Simulation summary

2H-tungsten disulfide in P63/mmc, Au at an interstitial site; r2SCAN+rVV10; nearest-neighbour Au–S distance, charge state +1 2.19 Å; nearest-neighbour Au–S distance, charge state 0 2.53 Å; nearest-neighbour Au–S distance, charge state -1 2.52 Å